Calculated properties

Calculations on BiSAt (space group #11) (+4.5% uniaxial strain along [100]) with PBE0 yield a theoretical band gap of 2.65 eV.
With optPBE-vdW, we obtain for Ta6RuCo (space group Pm-3) a theoretical band gap of 0.00 eV.
With HSE06, we obtain for B3Al2As4Sb (space group #160) a theoretical band gap of 0.94 eV.
With DD-RSH-CAM, we obtain for KCuCl2 (space group #122) a theoretical band gap of 5.30 eV.
Calculations on ZrSiC2 (space group #156) with WC yield a theoretical band gap of 0.81 eV.
Calculations on ZrVI6 (space group P-31m) (at 2 GPa) with HSE06+D3(BJ) (remark: not the ground state) yield a theoretical band gap of 1.25 eV.
Calculations on Ag2ZnGeS2Te2 (space group #42) with HISS yield a theoretical band gap of 0.57 eV.
Calculations on MgYAg2 (space group #123) with HSEsol yield a theoretical band gap of 0.00 eV.
With HSE06, we obtain for ScFe4Au (space group #216) a theoretical band gap of 0.00 eV.
Calculations on Hf2PtPd (space group #65) (on the lattice of Ti2PtPd) with r2SCAN yield a theoretical band gap of 0.00 eV.
Calculations on AlSe (space group #225) with mTASK yield a theoretical band gap of 0.00 eV.
With HSE06, we obtain for BaLa (space group #187) a theoretical band gap of 0.00 eV.